DFT results

Formula, System, Method, Remark, log10 of the rate constant of the reverse reaction in s⁻¹ at 250 °C
bare W(110) slab, "reaction Mo(C6H6)2 → C12H11Mo* + H* (by C-H scission) at a full inhibitor layer of (dimethylamino)trimethylsilane (bound by SiMe3(NMe2) → SiC5H14N* + ½ H2; 2.0 per nm²), supercell area 1.48 nm², p_gas = 10 Pa", transition-state theory on r²SCAN+rVV10, "not checked against measurements; no path to this product was searched; the inhibitors move aside, over an unknown barrier; with estimated vibrations", -15.2